DFT results

Crystal; System; Method; Remark; Bulk energy of the parent phase with respect to monoclinic P21/c bulk [meV per cation]
4-cation-layer free-standing (111) slab of cubic P-43m HfO2; uncovered surfaces, symmetry kept fixed; LDA on r2SCAN+rVV10 geometries; not checked against measurements; 127.7
freestanding Hf0.5Zr0.5O2 membrane with (001) faces and 6 cation layers, derived from the polar oIII polymorph (Pca2_1); polar axis c, Hf and Zr in alternate planes, with 2 × (OH⁻ added on the positive face and H⁺ added on the negative face) per 26 Å² cell, faces named by its polarization as cut; LDA on r2SCAN+rVV10 geometries; not checked against measurements; 43.9
freestanding ZrO2 membrane with (100) faces and 5 cation layers, derived from the polar oIII polymorph (Pca2_1); polar axis [001], no adsorbates; one-shot HSE06 on r2SCAN+rVV10 orbitals and geometries; not checked against measurements; 62.4